compound  system  theory  remark  result
amorphous InGaZnO4  Ga atom (bonded to 5 O; 3.59 Å from the defect) at an O vacancy holding two H (charge +2; as one H on metal and a hydroxyl; the missing O was bonded to 1 Ga and 3 Zn; nearest metals Zn at 1.8 Å, Zn at 1.9 Å, Zn at 2.7 Å, Ga at 3.1 Å and In at 3.4 Å)  r²SCAN  such values missed their lab check; a learned potential made the glass  nuclear quadrupole coupling constant C_Q of ⁷¹Ga 22.8 MHz; asymmetry parameter of the nuclear quadrupole interaction 0.33
amorphous Ga2O3  Ga atom (bonded to 4 O; 3.27 Å from the defect) at interstitial H (charge -1; as a hydroxyl; nearest metals Ga at 2.2 Å, Ga at 2.7 Å, Ga at 3.0 Å, Ga at 3.2 Å and Ga at 3.3 Å)  LAK on r2SCAN geometries  such values missed their lab check; a learned potential made the glass; metals trap two of the electrons, and in HSE06 such forms are almost never as stable as charge +1; includes a lasting rearrangement of the glass  nuclear quadrupole coupling constant C_Q of ⁷¹Ga -16.6 MHz